First-principles data

According to DFT (LDA), wurtzite AlN alloyed with Ga and Gd at 8.33% and 8.33% of the cation sites, respectively (zero stress, single Al40Ga4Gd4N48 SQS, homogeneous polarization switching via the nonpolar h-BN-like phase) has a P_s along c (ΔP/2) of 129.5 μC/cm2.
At the r²SCAN+rVV10 level, O-doped wurtzite AlN with O on 6.25% of anion sites and charge-compensating vacancies on 2.08% of cation sites ((0001) film at +1% biaxial strain, Al47N45O3 cell, uniform polarization reversal through the layered hexagonal structure) shows a P_s along c (ΔP/2) of 126.1 μC/cm2, an average relative displacement of anions and cations on polarization reversal of 1.133 Å and an effective charge per anion over the polarisation reversal path of -2.92 e.